1. gas-phase reaction Al(CH3CH(CH2)CH3)2(Me-amd) → Al(CH3CH(CH2)CH3)(Me-amd)(CH2) + CH3CHCH3, Me-amd: N,N'-dimethylacetamidinate: a collision-limit estimate on ωB97M(2)//PBE0-D3(BJ) with Lindemann falloff (remark: not checked against measurements) upper-limit log10 k (k in s⁻¹) at 300 °C with 100 Pa of N2 as bath gas -10.2
2. gas-phase reaction Al(MeCp)Cl2 → AlCl2 + MeCp: a collision-limit estimate on CCSD(T)//PBE0-D3(BJ) with Lindemann falloff (remark: not checked against measurements) upper-limit log10 k (k in s⁻¹) at 300 °C with 100 Pa of N2 as bath gas -10.3
3. the gas-phase reaction Al(N(CH3)2)2Cp → Al(N(CH3)2)(CH3N)Cp + CH3: a collision-limit estimate on ωB97M(2)//PBE0-D3(BJ) with Lindemann falloff (remark: not checked against measurements) upper-limit log10 k (k in s⁻¹) at 300 °C with 100 Pa of N2 as bath gas -12.6
4. gas-phase reaction Al(acac)(CH3)2 → Al(CH3)2 + acac, acac: acetylacetonate: a collision-limit estimate on ωB97M-V//PBE0-D3(BJ) with Lindemann falloff (remark: not checked against measurements) upper-limit log10 k (k in s⁻¹) at 300 °C with 100 Pa of N2 as bath gas -32.1
5. gas-phase reaction Al(CH3CH(CH3)O)(N(CH3)2)2 → Al(N(CH3)2)2(CH3CHO) + CH3: a collision-limit estimate on CCSD(T)//PBE0-D3(BJ) with Lindemann falloff (remark: not checked against measurements) upper-limit log10 k (k in s⁻¹) at 300 °C with 100 Pa of N2 as bath gas -12.9
6. gas-phase reaction SiH2I2 → SiH2I + I: a collision-limit estimate on ωB97M-V//PBE0-D3(BJ) with Lindemann falloff (remark: not checked against measurements) upper-limit log10 k (k in s⁻¹) at 300 °C with 100 Pa of N2 as bath gas -12.5
7. gas-phase reaction SiF(CH3)3 → SiF(CH3)2 + CH3: a collision-limit estimate on r2SCAN-D4//PBE0-D3(BJ) with Lindemann falloff (remark: not checked against measurements) upper-limit log10 k (k in s⁻¹) at 300 °C with 100 Pa of N2 as bath gas -14.6
8. gas-phase reaction CHCCHCHCHO → CHCHCCH + HCO: a collision-limit estimate on r2SCAN-D4//PBE0-D3(BJ) with Lindemann falloff (remark: not checked against measurements) upper-limit log10 k (k in s⁻¹) at 300 °C with 100 Pa of N2 as bath gas -16.7